Crystal & Symmetry & Functional & Remark & Enthalpy of formation [eV per atom] \\
\hline
tetragonal Sr$_2$Ag$_4$Si$_3$ (strontium silver silicide) & I$\bar{4}$m2 & OFR2 & doubtful: it includes the strain energy of another functional's geometry & -0.3 \\
Y3Mg4Al2 & C2/m & r²SCAN+SOC & - & -0.2 \\
NiAgSn2 & P21/m & DFT (LDA) & doubtful: it includes the strain energy of another functional's geometry & -0.1 \\
tetragonal Au$_2$ScAsSe$_4$ & I$\bar{4}$ & hybrid DFT (HSE06) & - & -0.4 \\